Crystal & Space group & System & Theory & Remark & Result \\
\hline
corundum (Al₂O₃) & - & interstitial N (Nᵢ), charge +2, spin 1/2, about C1 symmetry, nucleus: Al with 6 O at 1.79 to 2.13 Å, 2.91 Å from the atom with the most spin & PBEsol on HSE06 geometries & a lower, rearranged state exists & quadrupole coupling eQVzz/h of ²⁷Al 7.23 MHz; net spin on the atom (in its Voronoi cell) 0.007 electrons \\
AlN & - & N vacancy defect (Vac_N), charge -2, spin 1/2, about Cs symmetry, nucleus: Al with 3 N at 1.95 to 1.96 Å, 2.69 Å from the atom with the most spin, mean of 2 alike & r2SCAN on HSE06 geometries & the sign means little, as η is near 1 & quadrupole coupling eQVzz/h of ²⁷Al -5.70 MHz \\
InGaZnO₄ & #10 & N-Al pair (N_O–Al_Zn), Ga and Zn ordered in rows, charge +1, spin 1/2, on the O site with 2 Ga and 2 Zn at a mean 2.03 Å, about Cs symmetry, nucleus: Al with 4 O at 1.79 to 2.22 Å and 1 N at 1.91 Å, part of the defect, 1.91 Å from the atom with the most spin & r2SCAN on HSE06 geometries & - & quadrupole coupling eQVzz/h of ²⁷Al 6.23 MHz; net spin on the atom (in its Voronoi cell) -0.007 electrons \\